DFT (PBEsol) run on L10 CoNi(110), 3.4 Å slab finished: surface formation energy = 2.7 J/m²
HSE06 hybrid DFT run on WFePt2 (P4/mmm), (110) surface, 7.7 Å film (remark: doubtful: it includes the strain energy of another functional's geometry) finished: surface formation energy = 2.7 J/m²
HSE12s run on ScPdAu₄(010) (C2/m, #12), 4.3 Å slab (remark: doubtful: it includes the strain energy of another functional's geometry) finished: surface formation energy = 1.1 J/m²
r2SCAN+SOC run on CsNa₂F₃(010) (Immm, #71), 11.4 Å slab finished: surface formation energy = 0.3 J/m²